Simulation summary

r²SCAN+rVV10 predicts that Ge4As2Te7 [R-3m] has a mean electron mass of 0.16 m_e. r²SCAN+rVV10 gives Cu2Ga2Te3Se [C2] a mean electron mass of 0.09 m_e.